First-principles data

According to r²SCAN, Ni4SiGe3 (space group Pm) ((001)-plane biaxial strain: +1%) has an electronic density of states near the Fermi level (within about 0.2 eV) of 0.281 states/eV per atom, a strain energy of 1.990 meV/atom and a ⟨σ_∥⟩ (tension positive) of 2.459 GPa.
At the r²SCAN level, Cu3Se2 (space group Cmm2) (-3.6% biaxial strain parallel to (001), zero out-of-plane strain) shows an electronic density of states near the Fermi level (within about 0.2 eV) of 0.777 states/eV per atom, a strain energy of 26.12 meV/atom and a ⟨σ_∥⟩ (tension positive) of -7.009 GPa.
According to WC, Ni3Cu3Sn2 (space group Pm) has an electronic density of states near the Fermi level (within about 0.2 eV) of 0.487 states/eV per atom.
According to PW91, TiVMoC2 (space group R3m) has an electronic density of states near the Fermi level (within about 0.2 eV) of 0.419 states/eV per atom.
As measured, CdSnAs2 (I-42d) has a Young's modulus of 75 GPa. According to revPBE, CdSnAs2 (space group R-3m) has an electronic density of states near the Fermi level (within about 0.2 eV) of 0.618 states/eV per atom, a mean Fermi velocity ⟨v_F⟩ of 7.005 10⁵ m/s, a VRH shear modulus G of 24.68 GPa, an isotropic Young's modulus in the Voigt–Reuss–Hill (VRH) scheme of 65.12 GPa, a relative energy E_rel (reference: I-42d structure) of 153.7 meV/atom and a Hill-averaged Poisson ratio of 0.320.
According to r2SCAN+rVV10, Co3Cu3Sn2 (space group Pmm2) has an electronic density of states near the Fermi level (within about 0.2 eV) of 0.601 states/eV per atom, a spin polarisation of the electronic states near the Fermi level of -44.24 % and a maximum site-projected spin moment of 1.599 μ_B.
According to DFT-LDA, MoTi2Se6 (space group C2/m) has an electronic density of states near the Fermi level (within about 0.2 eV) of 0.646 states/eV per atom.
At the DFT-LDA level, WPtS4 (space group C2/m) shows an electronic density of states near the Fermi level (within about 0.2 eV) of 0.461 states/eV per atom.
At the GGA-PBEsol level, TiNbO4 (space group Cmmm) ((001)-plane biaxial strain: +1%) shows an electronic density of states near the Fermi level (within about 0.2 eV) of 0.531 states/eV per atom, a strain energy of 2.365 meV/atom and a ⟨σ_∥⟩ (tension positive) of 3.644 GPa.
According to GFN1-xTB (tight binding), a sheet of WZrTiS6 has an electronic density of states near the Fermi level (within about 0.2 eV) of 1.480 states/eV per atom.
According to RPBE, RuNi2Si6 (space group I4/mmm) has an electronic density of states near the Fermi level (within about 0.2 eV) of 0.286 states/eV per atom.
According to GGA-PBEsol, TaNbC2 (space group Pmm2) has an electronic density of states near the Fermi level (within about 0.2 eV) of 0.809 states/eV per atom.
At the WC level, TaNi2 (space group I4/mmm) (at a pressure of 10 GPa) shows an electronic density of states near the Fermi level (within about 0.2 eV) of 0.437 states/eV per atom and a mean Fermi velocity ⟨v_F⟩ of 4.215 10⁵ m/s.
At the DFT-LDA level, Ag4Cu3Al (space group Pmm2) ((100)-plane biaxial strain: +2%) shows an electronic density of states near the Fermi level (within about 0.2 eV) of 0.302 states/eV per atom, a strain energy of 6.541 meV/atom and a ⟨σ_∥⟩ (tension positive) of 3.724 GPa.
According to GGA-PBE, Ta4NbC5 (space group I4/mmm) (+3.6% shear strain between [001] and [110]) has an electronic density of states near the Fermi level (within about 0.2 eV) of 0.325 states/eV per atom, a strain energy of 8.112 meV/atom and a shear stress of 6.367 GPa.
At the GGA-PBEsol level, Zn3As2 (space group Pn-3m) (at 3 GPa) (remark: doubtful) shows an electronic density of states near the Fermi level (within about 0.2 eV) of 0.159 states/eV per atom.
According to GGA-PBE, Hf2Ti2CN3 (space group Pmm2) (+5.4% [010]/[001] shear strain) has an electronic density of states near the Fermi level (within about 0.2 eV) of 0.364 states/eV per atom, a strain energy of 14.52 meV/atom and a shear stress of 7.941 GPa.
At the GGA-PBEsol level, LuDyFe4 (space group F-43m) (+2.4% biaxial strain in the (001) plane) shows an electronic density of states near the Fermi level (within about 0.2 eV) of 2.086 states/eV per atom, a spin polarisation of the electronic states near the Fermi level of 55.19 %, a maximum site-projected spin moment of 5.015 μ_B, a strain energy of 8.364 meV/atom and a ⟨σ_∥⟩ (tension positive) of 3.713 GPa.
According to GGA-PBE, CdCrSeTe (space group R3m) has an electronic density of states near the Fermi level (within about 0.2 eV) of 0.491 states/eV per atom, a mean Fermi velocity ⟨v_F⟩ of 3.130 10⁵ m/s, a spin polarisation of the electronic states near the Fermi level of 100 % and a maximum site-projected spin moment of 3.824 μ_B.
According to PBE+SOC, HfPtSi2 (space group Pmc21) has an electronic density of states near the Fermi level (within about 0.2 eV) of 0.492 states/eV per atom.
At the RPBE level, Sn2SiGe3 (space group Imm2) (-0.5% biaxial strain in the (001) plane) shows an electronic density of states near the Fermi level (within about 0.2 eV) of 0.041 states/eV per atom.
According to DFT-LDA, D022 TiAl3 ([110] axis strained uniaxially by -0.8%) has an electronic density of states near the Fermi level (within about 0.2 eV) of 0.418 states/eV per atom, a mean Fermi velocity ⟨v_F⟩ of 4.703 10⁵ m/s, a strain energy of 0.846 meV/atom and a σ (uniaxial, tension positive) of -2.334 GPa.
According to GGA-PBE, a nanosheet of GeSe2 (ε_biax = +0.8% in plane) (remark: doubtful) has an electronic density of states near the Fermi level (within about 0.2 eV) of 0.266 states/eV per atom.
According to SCAN, InGa2As2Bi (space group P3m1) (on the lattice of InGa2As2Sb) has an electronic density of states near the Fermi level (within about 0.2 eV) of 0.152 states/eV per atom.
According to GGA-PBE, SnMoO4F2 (space group Pmmm) (at 6 GPa) has an electronic density of states near the Fermi level (within about 0.2 eV) of 0.234 states/eV per atom.
According to GGA-PBEsol, ErNbMo4 (space group F-43m) ([110] axis strained uniaxially by -2%) has an electronic density of states near the Fermi level (within about 0.2 eV) of 1.294 states/eV per atom, a spin polarisation of the electronic states near the Fermi level of -55.62 %, a maximum site-projected spin moment of 2.684 μ_B, a strain energy of 3.660 meV/atom and a σ (uniaxial, tension positive) of -3.257 GPa.
At the r²SCAN level, Sc2RuFeO6 (space group R3) (remark: doubtful: the cells may be in different spin or electronic states, so their differences needn't come from the stated change) shows an electronic density of states near the Fermi level (within about 0.2 eV) of 0.411 states/eV per atom and a spin polarisation of the electronic states near the Fermi level of 96.71 %.
According to GGA-PBE, GaAl (space group R-3m) has an electronic density of states near the Fermi level (within about 0.2 eV) of 0.414 states/eV per atom and a mean Fermi velocity ⟨v_F⟩ of 13.83 10⁵ m/s.
According to WC, NiTeSe (space group P3m1) (+2% uniaxial strain along [0001]) has an electronic density of states near the Fermi level (within about 0.2 eV) of 0.492 states/eV per atom and a mean Fermi velocity ⟨v_F⟩ of 5.417 10⁵ m/s.
At the RPBE level, AgCu2AuSn2 (space group I4mm) shows an electronic density of states near the Fermi level (within about 0.2 eV) of 0.315 states/eV per atom.
At the GGA-PBE level, RuCo3 (space group R-3m) ((0001)-plane biaxial strain: -3%) shows an electronic density of states near the Fermi level (within about 0.2 eV) of 1.283 states/eV per atom, a mean Fermi velocity ⟨v_F⟩ of 3.216 10⁵ m/s, a spin polarisation of the electronic states near the Fermi level of -32.92 % and a maximum site-projected spin moment of 1.643 μ_B.
At the r²SCAN level, CaCuO2 (space group Cmcm) (constrained to the SrCuO2 lattice) shows an electronic density of states near the Fermi level (within about 0.2 eV) of 0.177 states/eV per atom.